{"formula": "InGaZnO₄ (amorphous)", "case": "O atom (bonded to 1 In, 1 Ga and 1 Zn at 1.83 to 2.17 Å) (the lower in coupling of 2 such), defect-free, quenched sample 4", "xc": "r²SCAN with semicore states", "remark": "such values missed their lab check; a learned potential made the glass", "¹⁷O quadrupole coupling C_Q (eQV_zz/h) [MHz]": 3.32}
{"formula": "amorphous SiO₂ with 4.1 OH per 100 Å² of surface", "case": "reaction MoOF4 → MoOF3* + F* at a full inhibitor layer of bis(dimethylamino)dimethylsilane (bound by SiMe2(NMe2)2 + H* → SiC4H12N* + C2H7N; 2.1 per nm²), 1.45 nm² cell", "xc": "rev-vdW-DF2//r²SCAN+rVV10", "remark": "not checked against measurements; from a constrained structure, not a true saddle; one patch of a glass that a learned potential made; the slab has a lower form", "apparent barrier (transition state vs. separated reactants) [eV]": 0.86, "transition-state energy relative to the adsorbed state [eV]": 1.77, "transition-state destabilization by the inhibitor (positive if raised), inhibited minus uninhibited surface at their respective best sites [eV]": 0.92}